Simulation summary

With r²SCAN, we obtain for the cubic Ca-Cu-In compound CaCu4In(110) surface (F-43m) (top layer half a layer of Cu, then CaCu2In) a work function of 3.7 eV.
With r2SCAN with HSE06 band edges, we obtain for S on Si's site in La3AgSiS7 (P63) (in the growth that favours it most) a formation energy E_f of the defect with charge +2 for a Fermi level at the top of the valence band of 0.30 eV, a formation energy E_f of the defect with charge +1 for a Fermi level at the top of the valence band of 0.97 eV, a formation energy E_f of the defect with charge 0 for a Fermi level at the top of the valence band of 1.98 eV, a formation energy E_f of the defect with charge -1 for a Fermi level at the top of the valence band of 3.64 eV and a formation energy E_f of the defect with charge -2 for a Fermi level at the top of the valence band of 5.45 eV.